r2SCAN run on amorphous multicomponent oxide with In, Ga and Zn cations in a mole ratio of 1:1:2, O atom (bonded to 2 In, 1 Ga and 1 Zn; 3.87 Å from the defect) at an O vacancy holding one H (charge +1; as H on metal; the missing O was bonded to 3 In and 1 Zn; nearest metals Zn at 1.9 Å, In at 2.2 Å, In at 2.3 Å, In at 2.7 Å and Zn at 3.6 Å) (remark: not checked against measurements; a learned potential made the glass; includes a lasting rearrangement of the glass; without the cell's charged background, about 0.2 eV higher per unit of positive charge; with the core hole its sign may differ) finished: initial-state ΔBE(O 1s) vs. the O mean in the defect-free film = 0.24 eV, change in the atom's initial-state O 1s binding energy on introducing the defect = 0.05 eV
transition-state theory on optB88-vdW//r2SCAN+rVV10 run on NH2/NH-terminated amorphous Si3N4 (4.3 NH2/nm², 4.3 NH/nm²), reaction C5H9O2* + H2 → tBuCOOH + H* at a full inhibitor layer of pivalic acid (bound by tBuCOOH + NH2* → C5H9O2* + NH3; 3.4 per nm²), 1.16 nm² cell, gas at 10 Pa (remark: r2SCAN+rVV10 missed its lab check on layers' densities and losses; its edge-sharing tetrahedra may be unusually reactive; one patch of a glass that a learned potential made; the slab has a lower form) finished: activation energy from the local Arrhenius slope for gaseous product desorption at 250 °C = 1.08 eV, log10 of the rate coefficient for desorption of the gaseous product in s⁻¹ at 250 °C = 6.8
LC-ωPBE-D3(BJ)/SMD//B3LYP-D4 run on aqueous cleavage of the Si-O bond of Si(OH)2-O in the ring Si(OH)2O(SiH2O)4 (a cluster model of SiO2) by OH⁻, 3 further explicit waters, etchant at 1 mol/L, associative path (remark: this method missed its lab check) finished: Gibbs free energy of association of the separated reactants into the reactant complex at 25 °C = -23.4 kJ mol⁻¹, G(TS1) − G(separated reactants) for Si–O bond formation with H transfer at 25 °C = 42.0 kJ mol⁻¹, free energy of the adduct intermediate relative to the isolated reactants at 25 °C = 1.9 kJ mol⁻¹, ΔG of TS2 vs. separated reactants (Si–O cleavage, 25 °C) = 25.2 kJ mol⁻¹, ΔGPC relative to isolated reactants (T = 25 °C) = -23.6 kJ mol⁻¹
r2SCAN run on wurtzite ZnO alloyed with Mg at 66.7% of the cation sites, (0001) film at -1% biaxial strain, one quasi-random Mg32Zn16O48 cell (remark: not checked against measurements) finished: piezoelectrically stiffened longitudinal sound velocity along the c axis = 7.64 km/s